derived from HSE06, and from the study of self-trapping (r²SCAN, with the carrier's self-interaction removed), with any spin-orbit correction run on Ba2Nb2O7 (C2/m) finished: calculated band gap, with any spin-orbit shift, less the depth of the self-trapped electron's level = 3.97 eV
r²SCAN run on La3SbN2 (Pmmn) finished: density = 6.37 g/cm³, energy above competing phases = 13 meV/atom, cohesive energy = 5.54 eV/atom
r²SCAN run on θ-TaN, dilute Hf impurity finished: heat of solution of Hf = -1.84 eV, heat of solution of Hf at saturation = 0.91 eV, change of volume by one atom of Hf = 2.2 Å³
HSE run on Hg2ZnTe2S (Cmc21) finished: calculated least direct gap = 0.79 eV, calculated band gap with spin-orbit coupling = 0.64 eV
r²SCAN+rVV10 run on ThNi3B (Imma) finished: calculated band gap = 0.00 eV
HSE run on Ge3As2P (C2/m) finished: calculated band gap = 1.29 eV
GGA-PBEsol run on Hg5TeSe4 (P3m1) finished: formation energy = -0.18 eV per atom
r²SCAN run on SrRuO4 (I41/a) finished: formation energy = -1.81 eV per atom
r²SCAN+rVV10 run on PbS (Cmcm) finished: barrier to sliding = 1.24 meV/Å², barrier to sliding, at the harder gap if there are two = 1.24 meV/Å²
the study of a defect (r²SCAN+rVV10, along one configuration coordinate) run on Ge4Se9 (Pca21), Ga-on-Ge substitution finished: defect's Huang-Rhys factor = 30.7, room-temperature width of the acceptor's emission band = 0.39 eV
r²SCAN run on (10-13) Ni2TiSi surface (P63/mmc), non-spin-polarized finished: work function = 4.29 eV
r²SCAN run on Ta2NbC2 (C2/c), interstitial B finished: binding energy of one added B atom = 1.30 eV, volume that one added B atom takes up = 5.0 Å³, change of the cell's net moment with one B atom added = 0.00 μB
GGA-PBEsol run on (10-11) CuNb2CS2 surface (P3m1) finished: surface energy = 1.10 J/m²
rev-vdW-DF2 run on BSe (R-3m) finished: magnetic moment = 0.00 μB per atom
r²SCAN run on AcAu2Cd4 (P42/mnm) finished: volume = 23.4 Å³ per atom
vdW-DF-cx run on Sb4P3O16Se (Cm) finished: formation energy = -1.63 eV per atom